H-terminated diamond(111) covered by YGa by r2SCAN with HSE06 band edges (remark: this method failed its lab check) → Φ_Bn 3.45 eV, Φ_Bp 1.85 eV
Sb(0001) on an In2O3(0001) (corundum structure) substrate by r2SCAN+rVV10 with HSE06 band edges → Φ_Bn 0.27 eV
P-31c Ti6O(0001) on P63/mmc BN(0001) by r2SCAN+rVV10 with HSE06 band edges (remark: this method failed a lab check: a barrier's change between two metals on one substrate) → Φ_Bn 2.08 eV, Φ_Bp 3.44 eV
GaN(0001) covered by MoP by r2SCAN with HSE06 band edges (remark: this method failed its lab check) → Φ_Bn 0.92 eV, Φ_Bp 2.24 eV
Pd(001) on a BeO(10−10) (wurtzite type) substrate by r2SCAN+rVV10 with HSE06 band edges → Φ_Bn 5.72 eV
Hf3Si2 on Si(111), with segregated Al by r2SCAN with HSE06 band edges (remark: this method failed its lab check) → Φ_Bn 0.40 eV, Φ_Bp 0.72 eV
Ir(001) on a ZnTiO3(0001) (ilmenite type) substrate by r2SCAN+rVV10 with HSE06 band edges → Φ_Bn 2.28 eV
Cr(100) [Im-3m]/InSe(0001) [P6_3/mmc] by r2SCAN+rVV10 with HSE06 band edges (remark: this method failed a lab check: a barrier's change between two metals on one substrate) → Φ_Bn 0.63 eV, Φ_Bp 0.49 eV
1L arsenene in contact with Cr(100) by r2SCAN+rVV10 with HSE06 band edges (remark: the sheet didn't stay whole; this method failed a lab check: a barrier's change between two contacts, against spectra) → Φ_Bn 1.262 eV, Φ_Bp 0.843 eV
Mo3Al2C(110) [P4_132]/HfO2(110) [Fm-3m] by r2SCAN+rVV10 with HSE06 band edges (remark: this method failed a lab check: a barrier's change between two metals on one substrate) → Φ_Bn 1.32 eV, Φ_Bp 4.11 eV
Ga replacing Si at the interface between C49-TiSi2(131) and Si(111), incorporated dose: 1.3x10^14 at/cm2 by r²SCAN (remark: an idealized interface; this method failed its lab check) → Φ_Bn 0.67 eV, p-type Schottky barrier height 0.11 eV
6H-SiC(000-1) covered by Ti2Pd3 by r2SCAN with HSE06 band edges (remark: this method failed its lab check) → Φ_Bn 1.25 eV, Φ_Bp 1.66 eV
Ti2AlN(10-10) [P6_3/mmc]/GaO2H(100) [Pnma] by r2SCAN+rVV10 with HSE06 band edges (remark: this method failed a lab check: a barrier's change between two metals on one substrate) → Φ_Bn 0.46 eV, Φ_Bp 5.07 eV
4H-SiC with a La0.7Sc0.3O1.09N0.27 overlayer by r2SCAN with hybrid band edges (remark: a learned potential made the glass; this method failed a lab check: barrier for electrons) → ΔE_c (La0.7Sc0.3O1.09N0.27 minus 4H-SiC) 0.105 eV
TiO(20-1) [C2/m]/ScAl3C3(0001) [P6_3/mmc] by r2SCAN+rVV10 with HSE06 band edges (remark: this method failed a lab check: a barrier's change between two metals on one substrate) → Φ_Bn 0.62 eV, Φ_Bp 0.11 eV
InGaP2(110) covered by ZrGe2 by r2SCAN with HSE06 band edges (remark: this method failed a lab check: a barrier's change between two contacts on one III–V crystal; this method failed a lab check: a barrier's change between two nitrides or other such compounds on Si or Ge) → Φ_Bn 0.59 eV, Φ_Bp 1.14 eV